According to r2SCAN, a neutral monovacancy (VRu) in Ru in P6_3/mmc, #194 (remark: not checked against measurements) has a formation energy of 2.82 eV.
At the rev-vdW-DF2 level, adsorbed MoF2 on Mo(111) (remark: this method missed its lab check) shows an E_f [reference phases: Mo(s), HF(g), H2(g)] of -3.16 eV.
At the HSE06 level, interstitial H in amorphous InGaZnO4 of low density (5.24 g/cm³) (mean over 5 sites with 1 In around the site, Fermi level at the conduction band minimum, against ½H2) (remark: a learned potential made the glass; not checked against measurements) shows a formation energy in charge state -1 (hydride configurations only for charge -1) of 0.70 eV.